DFT results

formula	system	functional	remark	lowest segregation energy E_seg,min with respect to the most stable solute site in bulk Cu (negative if bound) [eV]
Ti at the Σ3 (112)[1-10] symmetric tilt grain boundary in fcc Cu	1.6 solute atoms per nm²	PBEsol	the same calculation in r2SCAN missed its lab check	-0.18